Simulation summary

crystal; space group; case; functional; remark; result
Pb4SSeTe2; Pmmm; -; PET-OMat-S (machine-learned potential); -; volume per atom 32 A^3/atom
ordered GeS0.5Se1.5; C2; +1.2% (001) biaxial strain; r2SCAN; -; volume per atom 27 A^3/atom
Mg4N8SiSnZr2; P1; cell parameters taken from Mg4Ge2SnSiN8; PBE; -; "average nearest-neighbor distance 1.929 Å; Zr-site bond length averaged over the 4 nearest neighbours 2.044 Å"
ordered NiGe0.625Si0.375; Pm; shear strain of +1.5% between the [100] and [010] directions; PBE; -; "DOS within ~0.4 eV of EF 0.313 states/eV per atom; ΔE vs. the undeformed cell 1.035 meV per atom; shear stress σs 1.656 GPa"
Cs2F6InNi; Fm-3m; -; r2SCAN; -; highest spin moment of any atom 1.650 μ_B
As2Se5; Fdd2; -; MS2; -; orientationally averaged effective hole mass (harmonic average) 1.048 mₑ
C4MoNbW2; Cmm2; -; MACE-MPA-0 (machine-learned potential); -; wavenumber of the lowest-lying optical phonon at the Brillouin zone centre (negative if imaginary) 145.0 cm^-1
ordered Sc0.75In0.25N; R-3m; -; PBE; doubtful: it includes the strain energy of another functional's geometry; enthalpy of formation -1.3 eV/atom
CO2Pb2; I-4m2; -; PBE+D3(BJ); without LO-TO splitting; highest phonon wavenumber at q = 0 (without LO–TO splitting) 535 cm^-1
Ga2PN; P-4m2; -; LDA; without LO-TO splitting; highest phonon wavenumber at q = 0 (without LO–TO splitting) 505 cm^-1
BaCrNiO4; Pmmn; -; r2SCAN; -; highest spin moment of any atom 2.630 μ_B
MoN5Ta2W2; C2; under an applied pressure of 2 GPa; PBE; -; DOS within ~0.2 eV of EF 0.404 states/eV per atom